Simulation summary

formula; symmetry; case; method; mean atomic volume [Å^3/atom]
SnGeGaSb3Te8; Pm; +1.2% uniaxial strain along [010]; DFT-LDA; 28.8
NbWMo2; Cmm2; -; DFT (PBE); 16.4
Nb6InPb; Pm-3; -; DFT (PBEsol); 18.4
PdPb4; Ccce; +0.5% uniaxial strain along [010]; MACE-MPA-0 (machine-learned potential); 28.6